DFT results

[PBE+D3(BJ)] monoclinic WMoS2Se2 (space group Cm, #8), 2D sheet, 1-layer slab: ionisation energy = 5.43 eV